DFT results

According to r2SCAN, BaLa$_3$(BO$_3$)$_4$ [R32] has a Ba 5d contribution to N(E$_F$) in states per eV per Ba atom of 0.084, a La 5d contribution to N(E$_F$) in states per eV per La atom of 0.074, a La 4f contribution to N(E$_F$) in states per eV per La atom of 0.071, a B 2p contribution to N(E$_F$) in states per eV per B atom of 0.004 and an O 2p contribution to N(E$_F$) in states per eV per O atom of 0.84. According to r2SCAN, Sr2NiZn2P3 [P63/mmc] has a Sr 4d contribution to N(E$_F$) in states per eV per Sr atom of 0.12, a Ni 3d contribution to N(E$_F$) in states per eV per Ni atom of 1.23, a Zn 3d contribution to N(E$_F$) in states per eV per Zn atom of 0.001 and a P 3p contribution to N(E$_F$) in states per eV per P atom of 0.19.